Calculations on a vacancy of O in monoclinic ZrO2 [P21/c] (charge -1, spin 1/2, on the O site with 4 Zr at a mean 2.21 Å, about C1 symmetry, nucleus: Zr with 6 O at 2.11 to 2.22 Å, 3.31 Å from the atom with the most spin) with PBEsol on HSE06 geometries (remark: not checked against measurements) yield an e²qQ/h (⁹¹Zr) of -38.9 MHz. Calculations on the C-H pair (C(O)–H(i)) in ordered Hf0.5Zr0.5O2 [Pc, No. 7] (polar orthorhombic phase, Hf and Zr in alternate (001) planes, charge 0, spin 1/2, on the O site with 2 Hf and 1 Zr at a mean 2.11 Å, about C1 symmetry, nucleus: Zr with 6 O at 2.05 to 2.29 Å and 1 C at 2.30 Å, 2.3 Å from the atom with the most spin) with PBEsol on HSE06 geometries (remark: this charge is never the stable one) yield an e²qQ/h (⁹¹Zr) of -19.4 MHz and a spin-up minus spin-down electron count in the atom's Voronoi cell of 0.044 electrons.